intermetallic Ca2Pd3Zn [R-3m] / LDA / average DOS within approximately ±0.4 eV of the Fermi level 0.336 states/eV per atom
Si4GeSn3 [P3m1] / HSE06 / average DOS within approximately ±0.4 eV of the Fermi level 0.015 states/eV per atom
magnesium tantalum nitride Mg5Ta3N8 [R-3m], neutral O_i defect, 32-atom supercell / LDA / average DOS within approximately ±0.4 eV of the Fermi level 0.152 states/eV per atom
Mg2Zr6Co3Ru5 [Pm] / SOGGA / average DOS within approximately ±0.4 eV of the Fermi level 0.420 states/eV per atom
tantalum manganese telluride TaMnTe2 [P21/c] / rVV10 / average DOS within approximately ±0.4 eV of the Fermi level 0.747 states/eV per atom / isotropic shear modulus μ (Hill approximation) 19.34 GPa / VRH Young's modulus 51.38 GPa / isotropic Poisson ratio (VRH) 0.328
intermetallic Ba2AuSn3 [Fmmm], Al_Sn defect (site 1 of 2), 1 of 12 replaced / vdW-DF2 / average DOS within approximately ±0.4 eV of the Fermi level 0.437 states/eV per atom
intermetallic Zr5Cu3 [P4/mmm] / PBEsol / average DOS within approximately ±0.4 eV of the Fermi level 0.839 states/eV per atom
intermetallic HfCu2 [I4/mmm], Mn_Hf defect, 1 of 9 replaced / AM05 / average DOS within approximately ±0.4 eV of the Fermi level 0.438 states/eV per atom / spin polarization ratio near the Fermi energy 0.27 % / net μ_spin per cell 4.429 μ_B / max. atomic spin moment ms 3.802 μ_B